Simulation summary

LaRu2C2 in Fddd
functional: r²SCAN
electrons per atom (filled shells, C 2p): 3.1
band centre from the Fermi level (filled shells, C 2p): -5.08 eV

Cu6Ga6Sn in #71
functional: r²SCAN
electrons per atom (filled shells, Sn 5s): 1.6
band centre from the Fermi level (filled shells, Sn 5s): -5.97 eV
electrons per atom (filled shells, Sn 5p): 2.2
band centre from the Fermi level (filled shells, Sn 5p): -4.56 eV

ZnGa2Al4 in P21/m
functional: r²SCAN
electrons per atom (filled shells, Zn 3d): 9.9
band centre from the Fermi level (filled shells, Zn 3d): -7.78 eV
electrons per atom (filled shells, Ga 4s): 1.2
band centre from the Fermi level (filled shells, Ga 4s): -5.79 eV
electrons per atom (filled shells, Ga 4p): 2.2
band centre from the Fermi level (filled shells, Ga 4p): -4.11 eV

quaternary Heusler TiFeCoAl
functional: r²SCAN
electrons per atom (filled shells, Ti 3d): 2.9
band centre from the valence band top (filled shells, Ti 3d): -2.32 eV
electrons per atom (filled shells, Fe 3d): 7.1
band centre from the valence band top (filled shells, Fe 3d): -1.51 eV
electrons per atom (filled shells, Co 3d): 7.9
band centre from the valence band top (filled shells, Co 3d): -2.03 eV

Ba2SbSe3 in #71
functional: r2SCAN+rVV10
electrons per atom (filled shells, Ba 5p): 6.0
band centre from the Fermi level (filled shells, Ba 5p): -13.27 eV
electrons per atom (filled shells, Sb 5s): 1.9
band centre from the Fermi level (filled shells, Sb 5s): -8.50 eV
electrons per atom (filled shells, Sb 5p): 2.9
electrons per atom (filled shells, Se 4p): 5.1

La2NiPd3Ga2 in P3m1
functional: r²SCAN
electrons per atom (filled shells, La 5d): 2.0
band centre from the Fermi level (filled shells, La 5d): -2.52 eV
electrons per atom (filled shells, La 4f): 0.2
band centre from the Fermi level (filled shells, La 4f): -2.17 eV
electrons per atom (filled shells, Ni 3d): 8.9
band centre from the Fermi level (filled shells, Ni 3d): -1.71 eV

C4H7BrINS2 in #9
functional: r2SCAN+rVV10
electrons per atom (filled shells, C 2p): 2.8
band centre from the valence band top (filled shells, C 2p): -5.51 eV
electrons per atom (filled shells, H 1s): 0.7
band centre from the valence band top (filled shells, H 1s): -5.51 eV
electrons per atom (filled shells, N 2p): 3.0
band centre from the valence band top (filled shells, N 2p): -5.46 eV

Ag5PTe6 in #12
functional: r2SCAN+rVV10
electrons per atom (filled shells, Te 5p): 4.4
band centre from the Fermi level (filled shells, Te 5p): -3.01 eV